{"formula": "SbAsSe3", "sg": "P21/c", "xc": "hybrid DFT (HSE06)", "computed smallest direct gap [eV]": 1.82, "computed band gap with SOC [eV]": 1.73}
{"formula": "orthorhombic Sr2Au5Zn5(100)", "sg": "Cmmm, No. 65", "xc": "DFT (r2SCAN)", "surface energy per unit area [J m⁻²]": 0.91}
{"formula": "rhombohedral Sc4Bi3Se", "sg": "R-3m, No. 166", "xc": "DFT (r2SCAN)", "bandwidth of hyperbolic dispersion [eV]": 0.07, "CIELAB chroma": 2, "lightness L*": 72, "a* (redness/greenness)": -1, "CIELAB yellow-blue coordinate b*": -2, "minimum plasma frequency over polarization directions [eV]": 1.59}
{"formula": "defect chalcopyrite cadmium thiogallate", "sg": "I-4, No. 82", "xc": "DFT (r2SCAN)", "κ_lat along the a axis at room temperature from the phonon Boltzmann equation in r2SCAN [W/m-K]": 7.27, "lattice thermal conductivity along the b axis at room temperature (BTE, r2SCAN) [W/m-K]": 7.27, "c-axis phonon thermal conductivity κ_ph at room temperature (Boltzmann transport equation, r²SCAN meta-GGA) [W/m-K]": 7.21, "cutoff MFP giving half of the total lattice thermal conductivity at room temperature by the BTE with the r2SCAN meta-GGA [nm]": 125.5, "κ_L (avg., isotopically pure, 300 K, r2SCAN-BTE) [W/m-K]": 7.43, "4ph scattering rate Γ_4ph normalised by the total rate for heat-carrying modes at room temperature (BTE with r2SCAN force constants) [%]": 10.9}